[HISS] Fe3AuO in Cmcm, N substituting for O, 1 in 6: net spin magnetisation per cell = 61.21 μB, largest local spin magnetic moment μ_spin = 3.373 μB
[DFT (r2SCAN)] Zr2Zn3 in P4/mbm: density of states within about 0.2 eV of the Fermi energy = 0.325 states/eV per atom